Calculated properties

Crystal; Symmetry; Case; Theory; Remark; Result
hexagonal ruthenium metal; P6_3/mmc; Te substituting for Ru at the unstable stacking fault for 1/3[-12-10] slip on (10-10); r2SCAN; not checked against measurements; segregation energy (on the site nearest the fault plane, negative if bound) -0.930 eV
amorphous SiO2 surface with OH at an areal density of 4.1 nm⁻²; -; "C atom (in C5H15N2Si; bonded to 3 H and N; one of 4 alike) of the adsorbed product of the step O-H* + SiMe2(NMe2)2 → O-SiMe(NMe2)2* + CH4, areal coverage of 0.69 per square nanometer"; HSE06 ΔSCF on r2SCAN+rVV10 geometries; "not checked against measurements; one small patch, and a learned potential made the glass; the surface is metastable, as it has a lower form; the product may have lower forms"; core-level C 1s binding-energy shift (relative to C bonded to 3 H and N in gaseous SiMe2(NMe2)2) -0.05 eV
(2×1)-reconstructed Ge(100) surface with each dimer atom capped by a single H; -; etch step (*Ge)2(*GeH)GeF + HF(g) + H2O(g) → (*Ge)(*GeH)GeF2 + *GeH + H2O(g) (HF breaking the Ge-Ge back bond, with H2O as the proton's relay), computational cell spanning 1.28 nm² in the surface plane; r2SCAN+rVV10; this method missed its lab check on barriers; "activation barrier (from the adsorbed state) 1.64 eV; transition-state energy (relative to the separated reactants) 0.52 eV; reverse barrier (from the adsorbed products) 1.01 eV"
O vacancy with added 2 F near the interface of orthorhombic Hf0.5Zr0.5O2(100) on amorphous SiO2; -; d = 0.7 Å from interface 1, in the o-Hf0.5Zr0.5O2 region; r2SCAN; "one site in one model; shallow levels aren't counted"; stable charge across the gap of orthorhombic Hf0.5Zr0.5O2 0.00 e
clean 2×1-reconstructed Si(001) surface; -; gain peak (mostly the scissor of BH2 bonded to Si) in the infrared difference spectrum (after less before, reacting groups only, field normal to the surface, 20 cm-1 line width) of the step BH3(g) → BH2* + H* (at the two atoms of one dimer (bare Si and bare Si)), cell covering 2.4 square nanometres; r2SCAN+rVV10; "not checked against measurements; this method's intensities are noisy on Si and Ge, and weak ones by twofold or more; the product may have lower forms"; infrared intensity gained (per cell, as that of one line of the same height) 15 km/mol
InGaZnO4 with an amorphous structure; -; "In atom (neighbours O at 2.15, 2.18, 2.18, 2.26 and 2.30 Å; H at 1.89 Å; nearest metal Ga at 3.02 Å; 1.89 Å from the defect) at interstitial H (charge -1; as H on metal; nearest metals In at 1.9 Å, In at 1.9 Å, Ga at 2.8 Å, Ga at 2.8 Å and Zn at 3.2 Å)"; LAK on r2SCAN geometries; "such values missed their lab check, which had only other elements; a learned potential made the glass; usually not the lowest form at this charge; includes a lasting rearrangement of the glass"; "quadrupole coupling C_Q of ¹¹⁵In 111 MHz; field-gradient asymmetry η 0.02"
a-HfO2 slab with 6.7 surface OH per nm²; -; reaction SiPh(OMe)3 → SiPh(OMe)2* + OMe* (SiPh(OMe)3 = trimethoxy(phenyl)silane), cell footprint 1.19 nm²; rev-vdW-DF2//r2SCAN+rVV10; "not checked against measurements; one patch of a glass that a learned potential made; other bonds change too"; reaction energy (from the separated reactants to the adsorbed products) -1.33 eV
layered hexagonal (held flat) Al0.67Sc0.33N with Ge on 6.25% of the cation sites and compensating vacancies on 2.08% of the cation sites; -; stress-free, one quasi-random Al28Sc16Ge3N48 cell; r2SCAN+rVV10; -; "effective coordination number of N 4.4; mean bond length of N 2.006 Å"
amorphous Ta2O5; -; reaction Ta-O + H2 → Ta-H + H-O of one molecule with one Ta-O bond, at one 1.98 Å bond picked for a low transition state and for a low product, with the attacked Ta bonded to 5 O, and the leaving O to 2 Ta at an angle of 105° to the bond, with the molecule beside it, before it reacts; r2SCAN+rVV10; a learned potential made the glass; "Bader charge of the attacked Ta 2.93 e; Bader charge of the leaving O -1.17 e; Bader charge of the molecule's attacking H -0.03 e; Bader charge of the transferred H 0.05 e"
gaseous SiCl2(NH2)2; -; name: diaminodichlorosilane; binary-encounter-Bethe (BEB) theory on Hartree-Fock orbitals with an ωB97M-V threshold; not checked against measurements; "electron-impact ionization rate coefficient (Maxwellian electrons, kT = 2 eV) 2.2e-16 m³/s; electron-impact ionization rate coefficient (Maxwellian electrons, kT = 3 eV) 2.1e-15 m³/s; electron-impact ionization rate coefficient (Maxwellian electrons, kT = 5 eV) 1.6e-14 m³/s; electron-impact ionization rate coefficient (Maxwellian electrons, kT = 10 eV) 8.8e-14 m³/s"
gaseous AsO; -; name: arsenic monoxide; CCSD(T)//ωB97X-D3(BJ); not checked against measurements; "vertical ionization energy 8.26 eV; adiabatic ionization energy 8.27 eV; vertical electron affinity 1.10 eV; adiabatic electron affinity 1.25 eV; anion vertical detachment energy 1.27 eV"
Ru substituting for Si at the (131) twin boundary in C54 TiSi2; -; one solute atom per 0.73 nm², with a the shortest axis and c the longest; r2SCAN; not checked against measurements; "Rice-Wang change in the work of separation per solute atom (negative if embrittling) (solute left where the cleavage finds it) 0.60 eV; change in the work of separation per area (solute left where the cleavage finds it) 0.13 J/m²; free-surface segregation energy from a substitutional site in bulk TiSi2 (negative if bound) (solute left where the cleavage finds it) -0.84 eV"
Mo(CH2CHCH2)* + H* → Mo* + CH3CHCH2* on Mo(321); -; -; optB88-vdW//rev-vdW-DF2; this method puts whole depositions too far uphill; reaction energy (each species adsorbed separately) 0.77 eV
gaseous CuC8H17N2 in the saturated vapor over solid Cu2(iPr-amd)2; -; molecular crystal in the C2/c structure, primitive cell of 4 formula units; PBE0-D4//rev-vdW-DF2; "the same calculation in rev-vdW-DF2 missed its lab check on differences between like compounds; melting and decomposition are ignored; this method overstates metal-organics' vapor pressures, on average over tenfold; a very soft mode may overstate the entropy and pressure"; mole fraction (at the temperature where the vapor pressure is 1 Torr) 1.3e-19
CH3* → CH2* + H* on CH3-precovered Ir(111) (7.8 CH3/nm²); -; 1.03 nm² of surface per periodic cell; r2SCAN+rVV10//rev-vdW-DF2; "not checked against measurements; the layer rearranges into a higher form than its reference, and a lower one may exist; an adsorbed state may be short-lived"; reaction energy (each species adsorbed separately) -0.07 eV
isolated neutral B–O diatomic system; -; lowest electronic state identified; scalar-relativistic r2SCAN; -; "energy of the next electron configuration found above the lowest (0.05 Å apart) 0.72 eV; energy of the next electron configuration found above the lowest (0.3 Å apart) 0.95 eV; energy of the next electron configuration found above the lowest (0.35 Å apart) 0.88 eV; energy of the next electron configuration found above the lowest (0.4 Å apart) 0.92 eV"
indium(III) phosphide; -; H_i-O_P associate, defect charge of +2; r2SCAN; "such values missed their lab check, which had only other elements; one k-point can split like atoms by about 0.3 eV"; "initial-state In 3d binding-energy shift from the perfect crystal (one atom 4.2 Å from the defect's centre) 1.12 eV; initial-state P 2p binding-energy shift from the perfect crystal (mean over 2 atoms 4.2 Å from the defect's centre, the lower in value of 2 sorts there) 0.48 eV; initial-state P 2p binding-energy shift from the perfect crystal (mean over 2 atoms 4.2 Å from the defect's centre, the higher in value of 2 sorts there) 0.54 eV; initial-state P 2p binding-energy shift from the perfect crystal (one atom 5.1 Å from the defect's centre) 0.62 eV; initial-state P 2p binding-energy shift from the perfect crystal (mean over 2 atoms 5.2 Å from the defect's centre) 0.62 eV"
Cu/Ru(2 ML)/Rh(111) (single adatom, pseudomorphic film); -; -; transition-state theory on PBEsol; "not checked against measurements; the added element's arrangement is assumed"; "rate per path of hopping in the easiest direction (25 °C) 2.2e+10 s⁻¹; rate per path of hopping in the easiest direction (100 °C) 5.5e+10 s⁻¹"
amorphous In-Ga-Zn-O (In:Ga:Zn = 1:1:4); -; "Zn atom (bonded to 4 O; 2.49 Å from the defect) at an O vacancy holding two H (charge +2; as one H on metal and a hydroxyl; the missing O was bonded to 1 Ga and 2 Zn; nearest metals Ga at 1.8 Å, Zn at 1.9 Å, Zn at 2.9 Å, Ga at 3.3 Å and Zn at 3.4 Å)"; LAK on r2SCAN geometries; "such values missed their lab check; a learned potential made the glass; the sign means little, as η is near 1"; quadrupole coupling C_Q of ⁶⁷Zn -12.5 MHz
cubic nickel; Fm-3m; N–vacancy complex, FM order, CN(N–Ni) = 5; RPBE; rough, from a coarse k-mesh; relaxation volume 3.0 Å³
isolated molybdenum adatom on the (110) surface of copper subjected to 3% tensile biaxial strain; -; -; r2SCAN+rVV10; "not checked against measurements; the adatom is metastable, as it's lower once it enters or rearranges the surface"; "hopping diffusion barrier in the easiest direction 0.144 eV; hopping diffusion barrier in the second easiest direction 1.265 eV; barrier for exchange with a surface atom 0.245 eV"
gas-phase reaction HfCl4 + HOSiH2OSiH2OH → Hf(OSiH2OSiH2OH)Cl3 + HCl; -; "second reactant: a molecular model of a pair of neighbouring silanols; surface modeled: silica"; ωB97X-D3(BJ); -; "Hf-Cl distance (reacting bond in the first reactant) 2.31 Å; Hf-Cl Mayer bond order (reacting bond in the first reactant) 1.17; Hirshfeld charge on the Hf in the first reactant 0.66 e; H-O distance (shorter reacting bond in the second reactant) 0.96 Å; H-O Mayer bond order (shorter reacting bond in the second reactant) 0.94; H-O distance (longer reacting bond in the second reactant) 0.97 Å"
Cu2O(100) with 5.6 bridging OH per nm² (a model of copper's native oxide) versus amorphous SiO2 with 4.1 OH per nm²; -; "initial uptake of tricarbonyl(trimethylenemethane)ruthenium after the inhibitor acetylacetone (enol) (100 Pa; a layer with a one-molecule gap in each cell wherever it stays), precursor at 10 Pa"; transition-state theory on r2SCAN+rVV10 (no better than guessing on published processes); "this method missed its lab check on sticking probabilities; first steps on ideal surfaces, not a film's selectivity; one patch of a glass that a learned potential made; the limits are for a further step that takes 1 s or no time; the reference surface relaxed to a lower form; the slab has a lower form; this approach missed its lab check on selectivity; uptake on oxidised Cu is rough"; "lower limit of log10 of the uptake rate on oxidised Cu over that on SiO2 (150 °C) -8.1; lower limit of log10 of the uptake rate on oxidised Cu over that on SiO2 (250 °C) -6.8; lower limit of log10 of the uptake rate on oxidised Cu over that on SiO2 (350 °C) -5.6; upper limit of log10 of the uptake rate on oxidised Cu over that on SiO2 (150 °C) -3.7; upper limit of log10 of the uptake rate on oxidised Cu over that on SiO2 (250 °C) -1.4; upper limit of log10 of the uptake rate on oxidised Cu over that on SiO2 (350 °C) 1.0"
an isolated pair of neutral Ge and Ba atoms; -; lowest electronic state found, head-on collision, by centre-of-mass energy; scalar-relativistic CCSD(T); not checked against measurements; "distance of closest approach (at 1000 eV) 0.669 Å; distance of closest approach (at 3000 eV) 0.4719 Å"